Formula & Symmetry & Case & Functional & Result \\
\hline
wurtzite AlN(11$\bar{2}$0) surface & - & slab thickness = 9.3 Å & MEAM (force field) & surface energy σ 1.78 J/m2 \\
IrO$_2$(100) surface & P4$_2$/mnm, #136 & slab thickness = 6.8 Å & r2SCAN+D3(BJ) & DOS within ~0.2 eV of E$_F$ 0.715 states/eV per atom \\